Calculated properties

r²SCAN run on Pt2Ru2GeSi3 [Pm, No. 6], -3% (001) biaxial strain finished: energy relative to the unstrained cell = 29.09 meV/atom, mean in-plane stress, positive in tension = -11.06 GPa
PET-OMat-S (machine-learned potential) run on alpha-quartz silica [P3221, No. 154], -0.5% (0001) biaxial strain finished: energy relative to the unstrained cell = 0.193 meV/atom, mean in-plane stress, positive in tension = -0.474 GPa
PET-OMAD-S (machine-learned potential) run on Na2La2Ti3O10 [I4/mmm, No. 139], +1.5% (001) biaxial strain finished: energy relative to the unstrained cell = 4.078 meV/atom, mean in-plane stress, positive in tension = 3.414 GPa
PBE+D3(BJ) run on WMo3S8 [P-6m2], +1.5% uniaxial strain along [11-20], other dimensions held finished: energy relative to the unstrained cell = 2.528 meV/atom, uniaxial stress, positive in tension = 3.346 GPa
CHGNet 0.3.0 (machine-learned potential) run on HfTiNb2C2N2 [P3m1, No. 156], uniaxial strain ∥ [11-20]: +1% finished: energy relative to the unstrained cell = 0.675 meV/atom, uniaxial stress, positive in tension = 1.927 GPa
GGA-PBEsol run on Sc2Au2O3Se3 [C2, No. 5], uniaxial strain ∥ [100]: -1% finished: energy relative to the unstrained cell = 0.714 meV/atom, uniaxial stress, positive in tension = -1.297 GPa
PBE+D3 run on AgInSTe [I212121], -1.5% uniaxial strain along [010] finished: energy relative to the unstrained cell = 0.506 meV/atom, uniaxial stress, positive in tension = -0.378 GPa
PBE+D3(BJ) run on ordered GaTe0.125Se0.875 [P3m1, No. 156], uniaxial strain ∥ [11-20]: +1% finished: energy relative to the unstrained cell = 0.557 meV/atom, uniaxial stress, positive in tension = 0.797 GPa
GGA-PBEsol run on Hf3NbN4 [C2/m, No. 12], -2.4% (010) biaxial strain (remark: doubtful) finished: energy relative to the unstrained cell = 25.34 meV/atom
GGA-PBEsol run on In2AlN3 [P3m1, No. 156], +2% (10-10) biaxial strain finished: energy relative to the unstrained cell = 8.851 meV/atom, mean in-plane stress, positive in tension = 5.174 GPa
GGA-PBE run on LaYAl2O6 [R32], +3.6% shear strain between [1-100] and [0001] finished: energy relative to the unstrained cell = 2.548 meV/atom, shear stress = 3.235 GPa
vdW-DF-C09 run on wurtzite CdSe [P63mc], -0.75% biaxial strain in the (0001) plane finished: energy relative to the unstrained cell = 0.754 meV/atom, mean in-plane stress, positive in tension = -0.568 GPa
GFN1-xTB (tight binding) run on In3PAs2 [P3m1], +1.5% biaxial strain in the (0001) plane finished: energy relative to the unstrained cell = 3.473 meV/atom, mean in-plane stress, positive in tension = 1.334 GPa
GGA-PBEsol run on ordered Si0.125Ge0.875 [P-43m, No. 215], +1.6% (111) biaxial strain finished: energy relative to the unstrained cell = 5.838 meV/atom, mean in-plane stress, positive in tension = 2.441 GPa
GFN1-xTB (tight binding) run on ordered Ge0.25Si0.75 [R3m, No. 160], +3% (0001) biaxial strain finished: energy relative to the unstrained cell = 19.88 meV/atom, mean in-plane stress, positive in tension = 4.396 GPa
PET-OMAD-S (machine-learned potential) run on NbW6 [C2/m, No. 12], +3% (001) biaxial strain finished: energy relative to the unstrained cell = 37.42 meV/atom, mean in-plane stress, positive in tension = 12.37 GPa
SevenNet-0 (machine-learned potential) run on Y3ScSi6N8O6 [Cm], +1% uniaxial strain along [100] finished: energy relative to the unstrained cell = 0.882 meV/atom, uniaxial stress, positive in tension = 2.384 GPa
GGA-PBEsol run on HfZrPdPtSi2 [Pmc21], +0.8% biaxial strain in the (010) plane finished: energy relative to the unstrained cell = 2.159 meV/atom, mean in-plane stress, positive in tension = 2.718 GPa
GGA-PBEsol run on NaOH [R3m], +1.5% shear strain between [0001] and [11-20] finished: energy relative to the unstrained cell = 0.166 meV/atom, shear stress = 0.364 GPa
LDA run on Mg2TiSn3O10 [Cm, No. 8], +0.75% (001) biaxial strain finished: energy relative to the unstrained cell = 1.244 meV/atom, mean in-plane stress, positive in tension = 2.426 GPa
MACE-MPA-0 (machine-learned potential) run on HfTiC [R3m, No. 160], +1% (0001) biaxial strain finished: energy relative to the unstrained cell = 3.080 meV/atom, mean in-plane stress, positive in tension = 3.305 GPa
bond-order (force field) run on ordered Cd0.8Zn0.2Te [Imm2, No. 44], under biaxial strain of -3% in the (001) plane, other dimensions fixed finished: energy relative to the unstrained cell = 17.18 meV/atom, mean in-plane stress, positive in tension = -2.946 GPa
rigid-ion Morse (force field) run on Sr2TiSnO6 [Fm-3m, No. 225], under biaxial strain of +1% in the (110) plane, other dimensions fixed finished: energy relative to the unstrained cell = 3.003 meV/atom, mean in-plane stress, positive in tension = 3.686 GPa
SevenNet-0 (machine-learned potential) run on ordered Ge0.375Si0.625 [Amm2, No. 38], +2% (100) biaxial strain finished: energy relative to the unstrained cell = 7.122 meV/atom, mean in-plane stress, positive in tension = 2.583 GPa